First-principles data

formula  system  theory  result
reactant complex of the gas-phase ligand exchange Hf(N(CH3)2)4 + SiH2Cl2 → Hf(N(CH3)2)3Cl + SiH2ClN(CH3)2  singlet state  ωB97X-D3(BJ)  interatomic distance R(Hf-N) for the bond cleaved during the reaction 2.35 Å; Mayer bond order of the Hf–N bond broken in the reaction 0.38; interatomic distance R(Si-Cl) for the bond cleaved during the reaction 2.10 Å; Mayer bond order of the Si–Cl bond broken in the reaction 1.02; Hf–Cl distance (bond formed in the reaction) 2.97 Å; Mayer bond order of the Hf–Cl bond formed in the reaction 0.23
the gas-phase protolysis Hf(N(CH3)2)4 + (CH3)3CNH2 → Hf((CH3)3CNH)(N(CH3)2)3 + HN(CH3)2  -  ωB97X-D3(BJ)  length of the new hafnium–nitrogen bond in the first reaction product 2.06 Å; Mayer bond order (MBO) of the newly formed Hf–N bond in the first product 1.06; Hirshfeld stockholder charge on the first product's hafnium atom 0.69 e; H-N bond length in the second product (bond formed by the reaction) 1.01 Å; Mayer's bond order for the new hydrogen-nitrogen bond in the second-listed product 0.98
the product complex of the gas-phase reaction Hf(N(CH3)2)4 + C6H5OH → Hf(OC6H5)(N(CH3)2)3 + HN(CH3)2  singlet; second reactant: a molecular model of a phenolic hydroxyl; surface modeled: an oxidised carbon mask, or a resist  ωB97X-D3(BJ)  interatomic distance R(Hf-N) for the bond cleaved during the reaction 2.49 Å; Mayer bond order of the Hf–N bond broken in the reaction 0.29; interatomic distance R(H-O) for the bond cleaved during the reaction 2.78 Å; Mayer bond order of the H–O bond broken in the reaction 0.00; Hf–O distance (bond formed in the reaction) 2.02 Å; Mayer bond order of the Hf–O bond formed in the reaction 0.87
complex of Hf(N(CH3)2)3I with HN(CH3)2 formed in the gas-phase protolysis of Hf(N(CH3)2)4 by HI  singlet state  ωB97X-D3(BJ)  interatomic distance R(Hf-N) for the bond cleaved during the reaction 2.50 Å; Mayer bond order of the Hf–N bond broken in the reaction 0.29; interatomic distance R(H-I) for the bond cleaved during the reaction 3.21 Å; Mayer bond order of the H–I bond broken in the reaction 0.00; Hf–I distance (bond formed in the reaction) 2.79 Å; Mayer bond order of the Hf–I bond formed in the reaction 0.94